Computed values

LDA predicts that an α-In2Se3-type monolayer of In2Se3 at the transition state of uniform reversal with its dipole opposite to the polar form's (the polar form is taken with its fourfold metal below and sixfold above, in an applied vertical field D/ε0, positive upward, atoms held fixed) (remark: not checked against measurements) has a ΔE vs. polar phase (field of -2 V/nm) of 71.86 meV per 5-atom cell, a ΔE vs. polar phase (field of -1 V/nm) of 54.81 meV per 5-atom cell, a ΔE vs. polar phase (field of -0.4 V/nm) of 44.62 meV per 5-atom cell, a ΔE vs. polar phase (field of 0 V/nm) of 37.84 meV per 5-atom cell, a ΔE vs. polar phase (field of 0.4 V/nm) of 31.08 meV per 5-atom cell and a ΔE vs. polar phase (field of 1 V/nm) of 20.97 meV per 5-atom cell.